DFT results

Compound	Space group	Functional	Density of states within about 0.2 eV of the Fermi level [states/eV per atom]
Al3B2NP4	R3m	PBEsol	0.086